SevenNet-l3i5 (machine-learned potential) run on Cu3AuInSn (space group P3m1) finished: enthalpy of formation = 0.02 eV per atom
hybrid DFT (HSE06) run on ScZr₄Cu (space group P4/mmm, tetragonal) (remark: doubtful: it includes the strain energy of another functional's geometry) finished: enthalpy of formation = -0.01 eV per atom
SevenNet-l3i5 (machine-learned potential) run on BaAu₂BP (space group I4mm, tetragonal) (remark: doubtful: it relaxed to a cell whose proportions differ from the given one's by over 8%) finished: enthalpy of formation = -0.37 eV per atom
hybrid DFT (HSE06) run on Be₂HgSSe₂ (space group Cmc2₁, orthorhombic) finished: enthalpy of formation = -0.74 eV per atom
DFT (PBEsol) run on Ti₃TaO₇ (space group C222₁, orthorhombic) finished: enthalpy of formation = -2.77 eV per atom
DFT (PBEsol) run on K₂CdThTeS₃ (space group Pm, monoclinic) finished: enthalpy of formation = -1.31 eV per atom
DFT (PBEsol) run on Na₂RuBr₆ (space group Fm-3m, cubic) finished: enthalpy of formation = -0.90 eV per atom
hybrid DFT (HSE06) run on KAlSnO₄ (space group I-4, tetragonal) finished: enthalpy of formation = -2.15 eV per atom
DFT (LDA) run on CaZnTe₂ (space group P-31m, trigonal) finished: enthalpy of formation = -0.80 eV per atom
MS1 run on VCo (space group Pm-3m, cubic) finished: enthalpy of formation = -0.32 eV per atom
MS-PBEl run on Mg₂TiTaN₄ (space group P2/m, monoclinic) (remark: doubtful: it includes the strain energy of another functional's geometry) finished: enthalpy of formation = -1.17 eV per atom
DFT (r2SCAN) run on Ru5Ir (space group P-62m) finished: enthalpy of formation = -0.04 eV per atom
MS-B86bl run on ordered HgS₀.₂Te₀.₈ (space group R3m, rhombohedral) (remark: doubtful: it includes the strain energy of another functional's geometry) finished: enthalpy of formation = -0.17 eV per atom
DFT (r2SCAN) run on Ge2Sn2SSe3 (space group Pmm2) finished: enthalpy of formation = -0.27 eV per atom
PET-OMat-S (machine-learned potential) run on LaAg4Zn2 (space group I4/mmm) finished: enthalpy of formation = -0.23 eV per atom
BEEF-vdW run on inverse Heusler Fe2CoSi (space group F-43m) finished: enthalpy of formation = -0.36 eV per atom
GAM run on Li3SbSe2Te2 (space group Cmm2) finished: enthalpy of formation = -0.49 eV per atom
hybrid DFT (HSE06) run on TlCu3O2 (space group P-3m1) (remark: doubtful: two programs disagree under PBEsol) finished: enthalpy of formation = -0.49 eV per atom
HSE06+D3(BJ) run on AsSeBr (space group R3m, rhombohedral) finished: enthalpy of formation = -0.35 eV per atom
MACE-MPA-0 (machine-learned potential) run on TiRh3In2 (space group P4/mmm) finished: enthalpy of formation = -0.58 eV per atom
PBEsol+D3 run on CsGeAs (space group P3m1, trigonal) finished: enthalpy of formation = -0.32 eV per atom
DFT (PBEsol) run on NbPt2Cu (space group P4/mmm) finished: enthalpy of formation = -0.30 eV per atom
DFT (LDA) run on Au₂CdGeSe₂Te₂ (space group Fmm2, orthorhombic) (remark: doubtful: it includes the strain energy of another functional's geometry) finished: enthalpy of formation = -0.08 eV per atom
AM05 run on CaYAg2Ga4 (space group Amm2) (remark: doubtful: it includes the strain energy of another functional's geometry) finished: enthalpy of formation = -0.48 eV per atom
r²SCAN+rVV10 run on ordered BaLaAs₀.₅P₀.₅ (space group Imma, orthorhombic) finished: enthalpy of formation = -1.05 eV per atom
vdW-DF2 run on Bi2VSbO8 (space group I-4) finished: enthalpy of formation = -1.77 eV per atom
hybrid DFT (HSE06) run on WAu₃ (space group P6₃/mmc, hexagonal) finished: enthalpy of formation = 0.65 eV per atom
PBEsol+SOC run on Hf₄InSnN₂ (space group P-6m2, hexagonal) (remark: doubtful: it includes the strain energy of another functional's geometry) finished: enthalpy of formation = -1.18 eV per atom
DFT (PBEsol) run on In4AlAs5 (space group I-4m2) finished: enthalpy of formation = -0.23 eV per atom
DFT (PBEsol) run on Ca₂O₂Cl₃ (space group C2/m, monoclinic) finished: enthalpy of formation = -1.93 eV per atom
SevenNet-l3i5 (machine-learned potential) run on NbRhCo2 (space group P4/mmm) finished: enthalpy of formation = -0.24 eV per atom
SevenNet-l3i5 (machine-learned potential) run on Ag₂GaAl₂ (space group P-3m1, trigonal) finished: enthalpy of formation = 0.02 eV per atom